Simulation summary

| formula | symmetry | system | theory | remark | result |
|---|---|---|---|---|---|
| Mo(110)-(2×1) with 0.5 ML of O in threefold hollow sites | - | O atom (bonded to C, and to 2 Mo of the surface) of intact adsorbed butanal, surface concentration Γ = 0.89 nm⁻² | RPBE ΔSCF on r2SCAN+rVV10 geometries | not checked against measurements | core-level O 1s binding-energy shift (relative to O bonded to C in gaseous butanal, after adding the adsorbate-free surface's work function) -2.06 eV |
| w-ZnO:Ca with Ca at 8.33% of cation sites | - | (0001) film, biaxial strain ε = 0%, one quasi-random cation arrangement in a Zn44Ca4O48 cell | r2SCAN+rVV10 | this method missed its lab check | ordinary component of the high-frequency dielectric tensor, E ⊥ c 4.21; ion-clamped dielectric constant parallel to c 4.26 |
| gas-phase reaction SiI3N(C(CH3)(NCH(CH3)2))(CH(CH3)2) → CH3CH(CH3)NC(CH3)NC(CH3)CH3 + SiHI3 | - | - | transition-state theory on CCSD(T)//PBE0-D3(BJ) with Lindemann falloff | the same calculation in ωB97M-V missed its lab check on main-group rates | log10(k_uni/s⁻¹) at 300 °C, 100 Pa N2 buffer gas -6.5 |
| freestanding (101)-oriented Hf0.5Zr0.5O2 thin film 8 cation layers thick, cut from the ferroelectric orthorhombic Pca2_1 phase | - | polar direction c, Hf/Zr/Hf/Zr plane sequence, each surface loses 1 O and gains as many NH per 37 Å² cell | HSE06 on r2SCAN+rVV10 geometries | not checked against measurements; includes the effect of the field from its faces' net charge | surface excess energy per unit area, averaged over the top and bottom surfaces and referenced to the crystal and free NH3 and H2O at 0 K 2.194 J/m^2; E − E_ref (ref.: bulk monoclinic P21/c with isolated NH3 and H2O at 0 K) 696.5 meV per cation; E_sub per O replaced by NH (referenced to the clean slab, NH3 consumed, H2O formed, negative if favored) 0.915 eV |
| single Ru adatom on W(110) with Al in a quarter of its top layer | - | - | r2SCAN+rVV10 | not checked against measurements; the added element's arrangement is assumed | Ed (hopping, easiest direction) 1.201 eV |
| the reaction CH3CHC* → CH2CHC* + H* on Al-terminated θ-CuAl2(001) | - | - | RPBE//rev-vdW-DF2 | - | ETS − EIS, with the adsorbed reactant as initial state 1.04 eV |
| the gas-phase protolysis Ir(EtCp)(cod) + HCOOH → Ir(HCOO)(cod) + EtCpH | - | EtCpH: 1-ethylcyclopentadiene, cod: 1,5-cyclooctadiene | ωB97X-D3(BJ) | - | newly formed Ir–O bond distance in product 1 2.15 Å; Mayer bond order of the first product's new iridium–oxygen bond 0.79; Ir Hirshfeld charge (first product) 0.23 e; new H–C bond length in the second product 1.11 Å; MBO(H–C) for the new bond in the second product 0.92 |
| LuAuSi | No. 187 | at the r2SCAN equilibrium geometry | HSE06 | - | product of bulk resistivity and electron mean free path for current along a, with constant mean free path 76.7 ×10⁻¹⁶ Ω m²; c-axis ρ₀λ figure of merit in the constant-mean-free-path approximation 92.9 ×10⁻¹⁶ Ω m²; ρ×λ figure of merit (constant mean free path, from the isotropic average of the conductivity tensor) 81.4 ×10⁻¹⁶ Ω m² |
| Cu | No. 225 | cleavage through a sheet of interstitial O in the (111) plane, oxygen sheet concentration 4.52/nm², equivalent to 1 in every 4 primitive planar cells, neutral supercell, split at an interlayer distance of 2.06 Å | r2SCAN | - | traction at a rigid opening displacement of 0.25 Å 12.9 GPa; traction at a rigid opening displacement of 0.45 Å 15.6 GPa; traction at a rigid opening displacement of 0.49 Å 15.6 GPa; traction at a rigid opening displacement of 0.65 Å 14.9 GPa; traction at a rigid opening displacement of 0.9 Å 12.2 GPa; traction at a rigid opening displacement of 1.4 Å 7.18 GPa |
| zinc-blende GaP | F-43m | Al on Ga's site, neutral | r2SCAN + T-matrix and Boltzmann transport | this method missed its lab check | lattice thermal conductivity κL (300 K, 1e17 defects/cm³) 104 W/m·K; lattice thermal conductivity at 300 K for a defect concentration of 1 × 10¹⁸ cm⁻³ 103 W/m·K; 300 K lattice thermal conductivity at a defect density of 1E19 cm-3 99.8 W/m·K; lattice thermal conductivity κL (300 K, 1e20 defects/cm³) 77.5 W/m·K; κL at 300 K with 1 × 10²¹ defects/cm³ 35.2 W/m·K |
| gaseous WF5(NEtMe)⁺ | - | doublet, cation of: (ethylmethylamido)pentafluorotungsten | ωB97X-D3(BJ) | the ion is at best metastable | W Hirshfeld charge 1.05 e; lowest Hirshfeld (stockholder) charge at any one fluorine centre -0.12 e; most positive Hirshfeld charge on a single F atom -0.09 e; Hirshfeld fragment charge q(NEtMe) 0.50 e; Hirshfeld spin population ρ_spin(W) 0.03; lowest Hirshfeld atomic spin density among the F atoms 0.00 |
| amorphous InGaZnO4 | - | O atom (bonded to 1 Ga and 3 Zn; 3.23 Å from the defect) at an O vacancy holding one H (charge +1; as H on metal; the missing O was bonded to 2 In, 1 Ga and 1 Zn; nearest metals In at 2.0 Å, Zn at 2.1 Å, Ga at 2.2 Å, In at 2.8 Å and Zn at 3.2 Å) | r2SCAN | such values missed their lab check; a learned potential made the glass | ¹⁷O QCC (C_Q) 4.55 MHz; asymmetry parameter of the nuclear quadrupole interaction 0.57 |
| graphene-supported Ag_2 cluster | - | unreacted on the surface | rev-vdW-DF2 | the same calculation in r2SCAN+rVV10 missed its lab check | energy of the heaped or upright form less the flat-lying form -0.09 eV |
| gas-phase dissociative ionization e⁻ + GeMe3(NHMe) → GeMe3⁺ + NHMe + 2 e⁻ | - | - | PBE0-D3(BJ)//ωB97X-D3(BJ) | not checked against measurements | thermochemical onset at 0 K 9.60 eV |
| amorphous SiO2 with 4.1 OH per nm² | - | tetraisopropoxohafnium adsorbed, 1.45 nm² cell | transition-state theory on rev-vdW-DF2//r2SCAN+rVV10 | not checked against measurements; one patch of a glass that a learned potential made; the slab has a lower form | Arrhenius desorption activation energy of the intact molecule at 250 °C 1.44 eV; log10 of the rate coefficient for molecular desorption in s⁻¹ at 150 °C 4.1; log10 of the rate coefficient for molecular desorption in s⁻¹ at 250 °C 7.4; log10 of the rate coefficient for molecular desorption in s⁻¹ at 350 °C 9.6; log10 of the rate coefficient for molecular desorption in s⁻¹ at 450 °C 11.2 |
| rutile phase of TiO2 | - | (111) film at +3% biaxial strain, space group Cc, the ideal rutile cell's axes a ≤ b | r2SCAN+rVV10 | not checked against measurements | lattice parameter a 4.682 Å; b lattice parameter 4.682 Å; lattice constant c 2.952 Å; cell volume divided by the number of formula units 32.31 Å^3; maximum angular distortion of the unit cell from 90° 1.9 degrees |
| Re adatom on a free-standing 1H-WS2 monolayer containing a single top-layer S vacancy | - | - | HSE06+rVV10 on r2SCAN+rVV10 geometries | not checked against measurements; from below, a trap on the path costs more to leave | ΔE‡ for downward passage through the sheet, relative to the landing site on the upper face 4.46 eV; through-sheet diffusion barrier from below, starting at the landing site 1.66 eV |
| Si0.5Ge0.5(100)(2×1) with one H per dimer atom | - | etch step (*Ge)2(*SiH)GeF + HF(g) + H2O(g) → (*Ge)2GeF2 + *SiH2 + H2O(g) (HF breaking the Ge-Si dimer bond, with H2O as the proton's relay), lateral cell area of 1.22 nm² | r2SCAN+rVV10 | one random arrangement of the alloy | ΔE_ZPE for the barrier measured from the adsorbed state -0.09 eV; ΔZPE‡ (separated reactants → TS) 0.09 eV; zero-point-energy correction to the reactant co-adsorption energy before reaction 0.17 eV; ZPVE correction to ΔE_rxn (separated products relative to separated reactants) 0.02 eV |
| the gas-phase ion-pair formation e⁻ + ZrH(NHMe)3 → Zr(NHMe)3⁺ + H⁻ + e⁻ | - | - | ωB97M-V//ωB97X-D3(BJ) | not checked against measurements | thermochemical onset at 0 K 7.81 eV |
| surface reaction CHC* → C2* + H* on the Ni-terminated δ-Ni2Si(100) surface (axes b < a < c) | - | - | RPBE//rev-vdW-DF2 | - | ETS − EIS, with the adsorbed reactant as initial state 0.97 eV |
| BCl3 at bare θ-TaN(0001) with Ta termination | - | non-dissociative adsorption, θ = 1.12 nm⁻² | vdW-DF2 | the same calculation in r2SCAN+rVV10 missed its lab check; the surface is metastable, as it has a lower form; at best metastable, as a reacted form is lower in r2SCAN+rVV10 | binding energy to the surface (negative if bound) -1.62 eV |
| monoclinic HfO2 | No. 14 | Ni_Hf center, charge 0, spin 1, about C1 symmetry, nucleus: Hf with 7 O at 2.03 to 2.21 Å, 4.11 Å from the atom with the most spin | HSE06 | the ground state is unsure | integrated spin magnetization in the atom's Voronoi volume -0.009 electrons; p contribution to the site's PAW-sphere spin magnetisation -0.001 electrons; atomic d spin population ρd (PAW sphere) -0.009 electrons |
| a-InGaZnO (In:Ga:Zn = 2:2:1) | - | O atom (bonded to 1 In, 1 Ga and 2 Zn at 1.89 to 2.39 Å), defect-free, melt-quenched sample 4 | LAK on r2SCAN geometries | such values missed their lab check; a learned potential made the glass | ¹⁷O QCC (C_Q) -2.22 MHz |
| ZrC | No. 225 | vacancy-mediated Cu diffusion, substitutional on the C site, paired with a C vacancy, chemical potentials limited by the elemental phases or spontaneous vacancy formation, competing compounds neglected | optB86b-vdW on r2SCAN geometries | the same calculation in r2SCAN missed its lab check; diffusion in real samples may be far faster | Ea for diffusion, equilibrium cv, Zr-rich 2.94 eV; Ea for diffusion, equilibrium cv, C-rich 4.13 eV |